Calculated properties

| Crystal | Space group | Case | Theory | Remark | Result |
|---|---|---|---|---|---|
| bare TiN(100) versus amorphous SiO2 with 4.1 OH per nm² | - | initial uptake of HfCl4 after the inhibitor ethanol (100 Pa; a full layer wherever it stays), precursor at 10 Pa | transition-state theory on rev-vdW-DF2//r2SCAN+rVV10 (no better than guessing on published processes) | this method missed its lab check on sticking probabilities; first steps on ideal surfaces, not a film's selectivity; one patch of a glass that a learned potential made; the slab has a lower form; this approach missed its lab check on selectivity; uptake on TiN(100) is rough | decimal log of the ratio of uptake rates on TiN(100) and on SiO2 at 150 °C -18.8; decimal log of the ratio of uptake rates on TiN(100) and on SiO2 at 250 °C -15.6; decimal log of the ratio of uptake rates on TiN(100) and on SiO2 at 350 °C -13.7 |
| indium gallium oxide (amorphous, 1 In per 2 Ga) | - | O atom (bonded to 2 In and 2 Ga; to 2 In and 1 Ga without the defect; 3.99 Å from the defect) at interstitial H (charge -1; as a hydroxyl; nearest metals Ga at 2.5 Å, In at 2.6 Å, Ga at 2.7 Å, In at 2.7 Å and In at 3.5 Å) | HSE06 on r2SCAN geometries | such values missed their lab check; a learned potential made the glass; metals trap two of the electrons, and in HSE06 such forms are almost never as stable as charge +1; includes a lasting rearrangement of the glass | ¹⁷O NMR quadrupolar coupling parameter C_Q 2.67 MHz |
| (2×2)-O_hcp/Ru(0001) at θ_O = 0.25 | - | N atom (bonded to N) of intact adsorbed N2, adsorbed at an areal density of 0.99/nm² | r2SCAN+rVV10 | - | internuclear distance of the nitrogen-nitrogen bond 1.11 Å; height relative to the topmost heavy atom of the surface before adsorption 1.9 Å |
| InGaZnO4 | P2/m, No. 10 | defect pair of N on the O site and an In vacancy defect, row-ordered Ga/Zn, charge state 0, S = 1, at the In site coordinated by 6 O (average 2.19 Å) and the O site coordinated by 1 Ga and 3 In (average 2.15 Å), approximately C1 symmetry | DD-PBE0 on HSE06 geometries | such values missed their lab check; not corrected for spin contamination; values under 150 MHz may be the supercell's | axial ZFS D_SS from the spin-spin interaction alone 34114 MHz; unsigned ZFS E value (electron spin dipolar term only) 111 MHz |
| hydrolysis of Si(NHSiH3)(OSiH3)(OH)-NHSiH3 (a SiON cluster model) at the Si-N bond by liquid water | - | associative mechanism, in pure water, 3 extra water molecules treated explicitly | LC-ωPBE-D3(BJ)/SMD//B3LYP-D4 | this method missed its lab check; ωB97M-V's Si-N barriers are far below those from measured etch rates | overall free-energy barrier ΔG‡ (25 °C, largest climb from the reactants or any earlier minimum) 84.6 kJ mol⁻¹; log10 k (Eyring, per bond, k in s⁻¹, 25 °C, pure water) -2.0 |
| CH2C(O)CHN(CH2)CH2O adsorbed on the Cu(111) surface | - | - | r2SCAN+rVV10//rev-vdW-DF2 | the same calculation in rev-vdW-DF2 missed its lab check | energy of formation from CH4(g), H2O(g), NH3(g) and H2(g) 7.47 eV |
| gas-phase dissociative electron attachment e⁻ + Te(NMe2)(OH) → Te(NMe2) + OH⁻ | - | - | PBE0-D3(BJ)//ωB97X-D3(BJ) | not checked against measurements | thermodynamic energy threshold E_thr at 0 K 1.03 eV |
| ordered Hf0.5Zr0.5O2 | Pc, No. 7 | hafnium–oxygen divacancy, polar orthorhombic phase, Hf and Zr in alternate (001) planes, charge -1, spin 1/2, on the O site with 2 Hf and 1 Zr at a mean 2.11 Å, about C1 symmetry, nucleus: O with 1 Hf at 2.09 Å and 2 Zr at 2.10 to 2.12 Å, 2.72 Å from the atom with the most spin | DD-PBE0 on HSE06 geometries | this charge is never the stable one | ¹⁷O isotropic hyperfine coupling constant -4.83 MHz; anisotropic part b of the ¹⁷O hyperfine interaction (A∥ = a_iso + 2b) -3.50 MHz; quadrupolar coupling constant χ of oxygen-17 1.29 MHz; site spin magnetisation (Voronoi-cell integration) 0.019 electrons |